## SiBr$_3$CH$_3$ on the Si-terminated (10$\bar{1}$2) surface of TaSi$_2$
detailed balance with unit sticking on rev-vdW-DF2 results
remark: this method missed its lab check on binding energies
log10 of the rate constant for desorption in s⁻¹ at 200 °C: 12.0
log10 of the rate constant for desorption in s⁻¹ at 300 °C: 12.8
log10 of the rate constant for desorption in s⁻¹ at 400 °C: 13.3

## N2 adsorbed on Al/Rh-terminated RhAl(110)
detailed balance with unit sticking on optB88-vdW//rev-vdW-DF2 results
remark: the same calculation in rev-vdW-DF2 missed its lab check on binding energies
log10 of the rate constant for desorption in s⁻¹ at 200 °C: 10.2
log10 of the rate constant for desorption in s⁻¹ at 300 °C: 11.1
log10 of the rate constant for desorption in s⁻¹ at 400 °C: 11.6

## atomic chlorine adsorbed on Al$_3$Sc(111) exposing both Al and Sc atoms
detailed balance with unit sticking on r²SCAN+rVV10//rev-vdW-DF2 results
remark: the same calculation in rev-vdW-DF2 missed its lab check on binding energies
log10 of the rate constant for desorption in s⁻¹ at 200 °C: -28.9
log10 of the rate constant for desorption in s⁻¹ at 300 °C: -21.4
log10 of the rate constant for desorption in s⁻¹ at 400 °C: -16.1

## adsorbed AlCl2F on Al-terminated Al3Ti(110)
detailed balance with unit sticking on optB88-vdW//rev-vdW-DF2 results
remark: the same calculation in rev-vdW-DF2 missed its lab check on binding energies
log10 of the rate constant for desorption in s⁻¹ at 200 °C: -5.0
log10 of the rate constant for desorption in s⁻¹ at 300 °C: -1.2
log10 of the rate constant for desorption in s⁻¹ at 400 °C: 1.5